Formula	Symmetry	Functional	Remark	Energy of mixing from Pb2TeSe and Pb2TeS in the Pmmm structure [meV/atom]
Pb6Te3SeS2	Pmmm, orthorhombic	GAM	doubtful: the cell and its end members may not have kept one structure	7.27